Ca12Ga8Al3Si12AsN36 [P1] by r2SCAN meta-GGA -> heat of formation -1.21 eV per atom
GaCsTe2 [C2/c] by DD-r²SCANH with spin-orbit coupling -> DD-r2SCANH minimum direct gap minus fundamental gap 0.34 eV